r2SCAN+rVV10 run on MgSrSb2 (I4/mmm) finished: reflectance (450 nm) = 34 %, reflectance (550 nm) = 23 %, reflectance (633 nm) = 21 %, reflectance (650 nm) = 22 %
r²SCAN run on PdMo4V5 (P4/mmm) finished: shear modulus = 67.4 GPa, Young's modulus = 183 GPa, Poisson ratio = 0.36, density = 8.61 g/cm³, hydrostatic bulk modulus = 219 GPa, universal anisotropy index = 0.72
r²SCAN run on CdCs4Ge2O7 (P-1) finished: electron density of states mass = 0.48 m_e, effective density of conduction states at 300 K = 8.2e+18 per cm³, distance to the next conduction band = 1.62 eV, hole mass = 8.7 m_e, hole density of states mass = 11 m_e, effective density of valence states at 300 K = 8.6e+20 per cm³
r2SCAN+rVV10 run on Ag2CaSiSe4 (I222) finished: hole mass (along c) = 0.24 m_e, hole mass (along a) = 0.26 m_e, hole mass (along b) = 0.95 m_e
r²SCAN run on Sr2CuAu3Ga4 (P-4m2) finished: mean Bader charge (Sr) = 1.43 e, mean Bader charge (Cu) = -0.29 e, mean Bader charge (Au) = -1.18 e, mean Bader charge (Ga) = 0.24 e
r²SCAN run on La2PdPt4Sb3 (P-4m2) finished: unscreened plasma energy of free electrons = 3.47 eV, least unscreened plasma energy over polarisations = 1.88 eV, lowest plasmon = 13.28 eV, sunlight absorbed by an opaque piece = 49 %, daylight through a 10 nm film = 28 %, width of hyperbolic range = 0.00 eV
r²SCAN run on Sc2La2Ge2H (I4/mmm) finished: electrons per atom (filled shells, La 5d) = 2.1, band centre from the Fermi level (filled shells, La 5d) = -1.85 eV, electrons per atom (filled shells, La 4f) = 0.1, band centre from the Fermi level (filled shells, La 4f) = -1.46 eV, electrons per atom (filled shells, Sc 3d) = 1.8, band centre from the Fermi level (filled shells, Sc 3d) = -1.86 eV
r²SCAN run on cubic perovskite strontium zirconate finished: bulk over shear modulus = 1.71, longitudinal sound speed = 7.50 km/s, transverse sound speed = 4.30 km/s, mean sound speed = 4.78 km/s, Debye temperature = 586 K, minimum lattice thermal conductivity = 1.5 W/(m K)